Calculated properties

Q: What does r²SCAN with HSE06's shift give for GaGeSe glass (atomic ratio Ga:Ge:Se = 12:24:64) (remark: a learned potential made the glass; this method failed a lab check: Tauc gap, between like materials)?
A: The calculated Tauc gap is 1.440 eV.

Task: estimate the r²SCAN with HSE06's shift result for GeSbTeS glass (atomic ratio Ge:Sb:Te:S = 15:17:47:21) (remark: a learned potential made the glass; this method failed a lab check: Tauc gap, between like materials).
Answer: calculated Tauc gap 0.862 eV

Task: estimate the r²SCAN with HSE06's shift result for GeTeSe glass (atomic ratio Ge:Te:Se = 12:49:39) (remark: a learned potential made the glass; this method failed a lab check: Tauc gap, between like materials).
Answer: calculated Tauc gap 0.748 eV

Q: What does r²SCAN with HSE06's shift give for amorphous Ta63La21Hf16 oxide (remark: a learned potential made the glass)?
A: The calculated Tauc gap is 4.900 eV and the refractive index at 633 nm is 2.078.

Q: What does r²SCAN with HSE06's shift give for GeAsSe glass (atomic ratio Ge:As:Se = 27:39:34) (remark: a learned potential made the glass; this method failed a lab check: Tauc gap, between like materials)?
A: The calculated Tauc gap is 1.091 eV.

Q: What does r²SCAN with HSE06's shift give for amorphous Zr71Y15Si14 oxide (remark: a learned potential made the glass)?
A: The calculated Tauc gap is 5.144 eV and the refractive index at 633 nm is 2.079.

Task: estimate the r²SCAN with HSE06's shift result for Nb–Ti–Ta–O glass (10.8 at.% Nb, 10.8 at.% Ti, 8.4 at.% Ta and 69.9 at.% O) (remark: a learned potential made the glass).
Answer: calculated Tauc gap 4.177 eV and refractive index at 633 nm 2.219

Q: What does r²SCAN with HSE06's shift give for amorphous Lu40Hf37Al23 oxide (remark: a learned potential made the glass)?
A: The calculated Tauc gap is 5.451 eV and the refractive index at 633 nm is 1.963.

Q: What does r²SCAN with HSE06's shift give for Al–Y–Si–O glass (20.9 at.% Al, 15.4 at.% Y, 3.1 at.% Si and 60.6 at.% O) (remark: a learned potential made the glass)?
A: The calculated Tauc gap is 5.764 eV and the refractive index at 633 nm is 1.784.

Q: What does r²SCAN with HSE06's shift give for GeSe glass (atomic ratio Ge:Se = 5:95) (remark: a learned potential made the glass; this method failed a lab check: Tauc gap, between like materials)?
A: The calculated Tauc gap is 1.507 eV.

Q: What does r²SCAN with HSE06's shift give for Zn–Ga–Sn–W–O glass (20 at.% Zn, 9.2 at.% Ga, 6 at.% Sn, 4.8 at.% W and 60.1 at.% O) (remark: a learned potential made the glass)?
A: The calculated Tauc gap is 3.345 eV and the refractive index at 633 nm is 2.008.

Q: What does r²SCAN with HSE06's shift give for Zr–Ta–Si–O glass (11.4 at.% Zr, 10.4 at.% Ta, 9.8 at.% Si and 68.4 at.% O) (remark: a learned potential made the glass)?
A: The calculated Tauc gap is 5.059 eV and the refractive index at 633 nm is 1.927.

Task: estimate the r²SCAN with HSE06's shift result for Hf–La–O glass (29.1 at.% Hf, 5.1 at.% La and 65.8 at.% O) (remark: a learned potential made the glass).
Answer: calculated Tauc gap 5.546 eV and refractive index at 633 nm 2.076

Q: What does r²SCAN with HSE06's shift give for amorphous Y71Si29 oxynitride with 5% N (remark: a learned potential made the glass)?
A: The calculated Tauc gap is 5.047 eV and the refractive index at 633 nm is 1.892.

Task: estimate the r²SCAN with HSE06's shift result for amorphous Si69Al31 oxynitride with 37% N (remark: a learned potential made the glass).
Answer: calculated Tauc gap 5.314 eV and refractive index at 633 nm 1.748

Task: estimate the r²SCAN with HSE06's shift result for GeSiAsSe glass (atomic ratio Ge:Si:As:Se = 8:26:22:44) (remark: a learned potential made the glass; this method failed a lab check: Tauc gap, between like materials).
Answer: calculated Tauc gap 1.794 eV

Task: estimate the r²SCAN with HSE06's shift result for Ti–Zr–Ta–Al–O glass (11.8 at.% Ti, 8.8 at.% Zr, 7.9 at.% Ta, 4.3 at.% Al and 67.3 at.% O) (remark: a learned potential made the glass).
Answer: calculated Tauc gap 4.302 eV and refractive index at 633 nm 2.178

Task: estimate the r²SCAN with HSE06's shift result for Hf–Te–O glass (7 at.% Hf, 26.3 at.% Te and 66.7 at.% O) (remark: a learned potential made the glass).
Answer: calculated Tauc gap 3.724 eV and refractive index at 633 nm 2.133

Task: estimate the r²SCAN with HSE06's shift result for GeAsSbSe glass (atomic ratio Ge:As:Sb:Se = 17:9:13:61) (remark: a learned potential made the glass; this method failed a lab check: Tauc gap, between like materials).
Answer: calculated Tauc gap 1.587 eV

Q: What does r²SCAN with HSE06's shift give for Ti–Zn–O glass (23.4 at.% Ti, 14.9 at.% Zn and 61.7 at.% O) (remark: a learned potential made the glass)?
A: The calculated Tauc gap is 4.098 eV and the refractive index at 633 nm is 2.289.

Task: estimate the r²SCAN with HSE06's shift result for GeAsSe glass (atomic ratio Ge:As:Se = 42:27:31) (remark: a learned potential made the glass; this method failed a lab check: Tauc gap, between like materials).
Answer: calculated Tauc gap 0.708 eV

Task: estimate the r²SCAN with HSE06's shift result for La–Al–O–N glass (24.4 at.% La, 20 at.% Al, 33.3 at.% O and 22.2 at.% N) (remark: a learned potential made the glass).
Answer: calculated Tauc gap 3.322 eV and refractive index at 633 nm 2.194

Q: What does r²SCAN with HSE06's shift give for GeAsSbS glass (atomic ratio Ge:As:Sb:S = 21:14:27:38) (remark: a learned potential made the glass; this method failed a lab check: Tauc gap, between like materials)?
A: The calculated Tauc gap is 0.831 eV.

Q: What does r²SCAN with HSE06's shift give for GeSbTeSe glass (atomic ratio Ge:Sb:Te:Se = 25:45:16:14) (remark: a learned potential made the glass; this method failed a lab check: Tauc gap, between like materials)?
A: The calculated Tauc gap is 0.351 eV.

Task: estimate the r²SCAN with HSE06's shift result for GeSiTe glass (atomic ratio Ge:Si:Te = 36:31:33) (remark: a learned potential made the glass; this method failed a lab check: Tauc gap, between like materials).
Answer: calculated Tauc gap 0.565 eV

Task: estimate the r²SCAN with HSE06's shift result for amorphous B58Si35Al7 oxide (remark: a learned potential made the glass).
Answer: calculated Tauc gap 7.871 eV and refractive index at 633 nm 1.457

Task: estimate the r²SCAN with HSE06's shift result for Si–Ca–O glass (23.4 at.% Si, 14.9 at.% Ca and 61.7 at.% O) (remark: a learned potential made the glass).
Answer: calculated Tauc gap 6.564 eV and refractive index at 633 nm 1.612

Task: estimate the r²SCAN with HSE06's shift result for La–Ta–Si–Hf–O glass (15.1 at.% La, 8.6 at.% Ta, 7.2 at.% Si, 3.4 at.% Hf and 65.6 at.% O) (remark: a learned potential made the glass).
Answer: calculated Tauc gap 5.329 eV and refractive index at 633 nm 1.961

Task: estimate the r²SCAN with HSE06's shift result for Hf–Zr–Al–O–N glass (14.7 at.% Hf, 12.5 at.% Zr, 8.6 at.% Al, 57.7 at.% O and 6.4 at.% N) (remark: a learned potential made the glass).
Answer: calculated Tauc gap 4.263 eV and refractive index at 633 nm 2.120

Q: What does r²SCAN with HSE06's shift give for Zr–Zn–Al–O glass (21.5 at.% Zr, 13.4 at.% Zn, 3.5 at.% Al and 61.6 at.% O) (remark: a learned potential made the glass)?
A: The calculated Tauc gap is 4.982 eV and the refractive index at 633 nm is 2.082.

Task: estimate the r²SCAN with HSE06's shift result for Ga–Si–O glass (26.8 at.% Ga, 11 at.% Si and 62.2 at.% O) (remark: a learned potential made the glass).
Answer: calculated Tauc gap 3.996 eV and refractive index at 633 nm 1.739

Q: What does r²SCAN with HSE06's shift give for amorphous Al42B29Ca17Si12 oxide (remark: a learned potential made the glass)?
A: The calculated Tauc gap is 6.542 eV and the refractive index at 633 nm is 1.606.